{"compound": "monoclinic B3Ca4HoO10", "space_group": "No. 8", "method": "r²SCAN", "compression modulus [GPa]": 111}
{"compound": "rhombohedral AsBiISSbTe3", "space_group": "No. 160", "method": "rev-vdW-DF2", "mass density [g cm⁻³]": 6.26, "energy above the convex hull of competing phases [meV/atom]": 24}